First-principles data

[scalar-relativistic r2SCAN] two-atom system of uncharged Al and Mo in free space, in the lowest electronic state located: highest occupied orbital eigenvalue εH at 0.2 Å = -2.83 eV, highest occupied orbital eigenvalue εH at 0.25 Å = -2.72 eV, highest occupied orbital eigenvalue εH at 0.3 Å = -2.78 eV, highest occupied orbital eigenvalue εH at 0.35 Å = -2.97 eV, highest occupied orbital eigenvalue εH at 0.4 Å = -3.22 eV, highest occupied orbital eigenvalue εH at 0.45 Å = -4.09 eV
[scalar-relativistic r2SCAN] two-atom system of uncharged O and Ru in free space, in the lowest electronic state located: highest occupied orbital eigenvalue εH at 0.45 Å = -4.09 eV, highest occupied orbital eigenvalue εH at 0.5 Å = -4.01 eV, highest occupied orbital eigenvalue εH at 0.6 Å = -3.25 eV, highest occupied orbital eigenvalue εH at 0.7 Å = -3.77 eV, highest occupied orbital eigenvalue εH at 0.8 Å = -3.78 eV, highest occupied orbital eigenvalue εH at 0.9 Å = -3.90 eV
[scalar-relativistic r2SCAN] two-atom system of uncharged Fe and In in free space, in the lowest electronic state located: highest occupied orbital eigenvalue εH at 2.2 Å = -4.18 eV, highest occupied orbital eigenvalue εH at 2.4 Å = -4.29 eV
[scalar-relativistic r2SCAN] two-atom system of uncharged Ne and Ru in free space, in the lowest electronic state located: highest occupied orbital eigenvalue εH at 3 Å = -4.25 eV